| Crystal | Space group | Method | Density [g/cm³] | Energy above competing phases [meV/atom] | Cohesive energy [eV/atom] | States at Fermi level [per eV per atom] |
|---|---|---|---|---|---|---|
| Ca1 Mg11 Pd1 | C2/m | DFT-r2SCAN | 2.32 | 25 | 2.06 | 0.54 |